First-principles data

Compound; Symmetry; Case; Method; Result
hexagonal AlGaIn2O6; P-6m2; +2% biaxial strain in the (11-20) plane; MACE-MPA-0 (machine-learned potential); atomic volume 11.9 Å^3/atom
tetragonal RuCoGeSi; P4mm; -1% biaxial strain in the (110) plane; GGA-PBEsol; out-of-plane strain normal to (110) 0.636 %